First-principles data

HSEsol run on monoclinic HfO2 (P21/c, monoclinic), Y_{Hf}–Sn_{Hf} center, lowest-energy structure taken separately for each charge (remark: not checked against measurements) finished: relaxation volume (charge -1, Fermi level at the valence band top) = 8.8 Å³, relaxation volume (charge -1, Fermi level at the conduction band bottom) = 7.0 Å³, slope of the formation energy with tensile biaxial strain in the (001) plane (charge -1, Fermi level at the valence band top) = -116 meV/%, slope of the formation energy with tensile strain under uniaxial stress along [100] (charge -1, Fermi level at the valence band top) = -90 meV/%
r2SCAN run on amorphous In-Ga-O with In:Ga = 2:1, O atom (bonded to 4 In; 3.99 Å from the defect) at an O vacancy (charge 0; the missing O was bonded to 2 In and 1 Ga; nearest metals Ga at 1.6 Å, In at 1.9 Å, In at 2.6 Å, Ga at 3.1 Å and In at 3.6 Å) (remark: not checked against measurements; a learned potential made the glass; with the core hole its sign may differ) finished: initial-state O 1s binding-energy shift (relative to its element's mean in the defect-free film) = -0.08 eV, initial-state O 1s binding-energy shift (relative to the same atom without the defect) = -0.13 eV
HISS run on interstitial O near SiO2 on Si-strained Si0.5Ge0.5(001), 0.1 Å into the Si0.5Ge0.5 from interface 1, bonded to 2 Si at charge 0, bonded to 2 Si at charge -2, Fermi level at the VBM of Si0.5Ge0.5, against O2 molecules (remark: one site in one model; its rebonding leaves an atom further out short of a bond; not checked against measurements) finished: formation energy (charge -1) = -0.67 eV, formation energy (charge -2) = 0.10 eV
RPBE//r2SCAN+rVV10 run on GaN(10-10), with one F on each top Ga and one H on each top N, etch step *Ga + *NH2 + HF(g) → *Ga-F + NH3(g) (HF turning NH2 into NH3; once the site has reacted with 1 HF), 0.99 nm² cell (remark: not checked against measurements) finished: adsorption energy before reaction (negative if bound) = -0.23 eV, reaction energy (from the separated reactants to the separated products) = -0.33 eV, reaction energy (from the separated reactants to the separated products, at the best site found) = -0.73 eV, reaction energy (from the separated reactants to the adsorbed products, before desorption) = -0.07 eV